Computed values

Cmc21 MoP2(010) on Pnma LaAsTe(001) | r2SCAN+rVV10 with HSE06 band edges (remark: this method failed a lab check: a barrier's change between two metals on one substrate) | hole barrier 0.14 eV